Simulation summary

the gas-phase reaction Ti(SiH3)Cl3 → Ti(SiH3)Cl2 + Cl; a collision-limit estimate on CCSD(T)//PBE0-D3(BJ) (remark: not checked against measurements); upper bound on log10(k∞/s⁻¹) at 200 °C: -28.7; upper bound on log10(k∞/s⁻¹) at 300 °C: -20.6; upper bound on log10(k∞/s⁻¹) at 400 °C: -14.9
gas-phase reaction BMe(OH)2 → B(OH)2 + Me; a collision-limit estimate on PBE0-D3(BJ) (remark: not checked against measurements); upper bound on log10(k∞/s⁻¹) at 200 °C: -29.3; upper bound on log10(k∞/s⁻¹) at 300 °C: -21.0; upper bound on log10(k∞/s⁻¹) at 400 °C: -15.2
gas-phase reaction Al(NMe2)(OiPr)2 → Al(OiPr)2 + NMe2; a collision-limit estimate on CCSD(T)//PBE0-D3(BJ) (remark: not checked against measurements); upper bound on log10(k∞/s⁻¹) at 200 °C: -23.2; upper bound on log10(k∞/s⁻¹) at 300 °C: -15.7; upper bound on log10(k∞/s⁻¹) at 400 °C: -10.4
gas-phase reaction V(NtBu)Me3 → V(NtBu)Me2 + Me; a collision-limit estimate on r²SCAN-D4//PBE0-D3(BJ) (remark: not checked against measurements); upper bound on log10(k∞/s⁻¹) at 200 °C: -8.6; upper bound on log10(k∞/s⁻¹) at 300 °C: -3.9; upper bound on log10(k∞/s⁻¹) at 400 °C: -0.6
the gas-phase reaction In(NCO)3 → In(NCO)2 + NCO; a collision-limit estimate on r²SCAN-D4//PBE0-D3(BJ) (remark: not checked against measurements); upper bound on log10(k∞/s⁻¹) at 200 °C: -16.8; upper bound on log10(k∞/s⁻¹) at 300 °C: -10.6; upper bound on log10(k∞/s⁻¹) at 400 °C: -6.2
gas-phase reaction Fe(C4H6)(CO)3 → Fe(C4H6)(CO)2 + CO, C4H6: butadiene; a collision-limit estimate on r²SCAN-D4//PBE0-D3(BJ) (remark: not checked against measurements; a ground state's spin is unsure); upper bound on log10(k∞/s⁻¹) at 200 °C: -4.4; upper bound on log10(k∞/s⁻¹) at 300 °C: -0.2; upper bound on log10(k∞/s⁻¹) at 400 °C: 2.7
gas-phase reaction PMe2(NiPr2) → PMe2 + NiPr2; a collision-limit estimate on r²SCAN-D4//PBE0-D3(BJ) (remark: not checked against measurements); upper bound on log10(k∞/s⁻¹) at 200 °C: -7.3; upper bound on log10(k∞/s⁻¹) at 300 °C: -2.5; upper bound on log10(k∞/s⁻¹) at 400 °C: 0.9
gas-phase reaction SiCl3(OH) → SiCl3 + OH; a collision-limit estimate on CCSD(T)//PBE0-D3(BJ) (remark: not checked against measurements); upper bound on log10(k∞/s⁻¹) at 200 °C: -41.8; upper bound on log10(k∞/s⁻¹) at 300 °C: -31.4; upper bound on log10(k∞/s⁻¹) at 400 °C: -24.2
the gas-phase reaction SiHF3 → SiHF2 + F; a collision-limit estimate on ωB97M-V//PBE0-D3(BJ) (remark: not checked against measurements); upper bound on log10(k∞/s⁻¹) at 200 °C: -57.0; upper bound on log10(k∞/s⁻¹) at 300 °C: -43.9; upper bound on log10(k∞/s⁻¹) at 400 °C: -34.8
the gas-phase reaction Ta(GeH3)Cl4 → TaCl4 + GeH3; a collision-limit estimate on CCSD(T)//PBE0-D3(BJ) (remark: not checked against measurements); upper bound on log10(k∞/s⁻¹) at 200 °C: -2.2; upper bound on log10(k∞/s⁻¹) at 300 °C: 1.3; upper bound on log10(k∞/s⁻¹) at 400 °C: 3.6
gas-phase reaction AsMe2(hmds) → AsMe2 + hmds, hmds: bis(trimethylsilyl)amido; a collision-limit estimate on PBE0-D3(BJ) (remark: not checked against measurements); upper bound on log10(k∞/s⁻¹) at 200 °C: -10.2; upper bound on log10(k∞/s⁻¹) at 300 °C: -4.8; upper bound on log10(k∞/s⁻¹) at 400 °C: -1.0
gas-phase reaction LaCl2(OiPr) → LaCl2 + OiPr; a collision-limit estimate on ωB97M-V//PBE0-D3(BJ) (remark: not checked against measurements); upper bound on log10(k∞/s⁻¹) at 200 °C: -37.0; upper bound on log10(k∞/s⁻¹) at 300 °C: -27.3; upper bound on log10(k∞/s⁻¹) at 400 °C: -20.5